Calculated properties

When cobalt monosilicide (CoSi) (C2/m, No. 12) is calculated with r²SCAN, the density of states within about 0.4 eV of the Fermi level is 0.510 states/eV per atom. When the point defect V(Mg)× in YMg6Ca2 (P6/mmm, No. 191) (supercell of 27 atoms) is calculated with HSEsol, the density of states within about 0.4 eV of the Fermi level is 0.682 states/eV per atom.